- gas-phase dissociative electron attachment e⁻ + MoMeCl5 → MoCl5⁻ + CH3: CCSD(T)//ωB97X-D3(BJ) (remark: not checked against measurements; some of this molecule's thresholds have a large triples correction) 0 K thermochemical threshold energy -3.63 eV
- the reaction Co(acac)2(g) + 8 O2(g) → Co(s) + 10 CO2(g) + 7 H2(g), acac: acetylacetonate: ωB97M(2) with measured sublimation enthalpies (remark: the same calculation in ωB97M-V missed its lab check) Δ_rH(298 K) -32.20 eV
- tetragonal (P42/nmc) ZrO2 with La on 6.25% of the cation sites and V on 6.25% of the cation sites, stress-free, one quasi-random Zr28La2V2O64 cell: r2SCAN+rVV10 (remark: this method missed its lab check) relative energy (monoclinic phase = 0) -31.7 meV per formula unit
- amorphous Hf2Si2O5N2, one H2O molecule, at one cell's lowest site, centred 2.22 Å from the nearest atom of the undisturbed glass, closest contact H to O 1.61 Å: r2SCAN on r2SCAN+rVV10 geometries (remark: not checked against measurements; a learned potential made the glass; bonds of the glass change; for the intact gas, which may also react with the glass) solution energy E_sol (gas-phase reference, negative = bound) -1.55 eV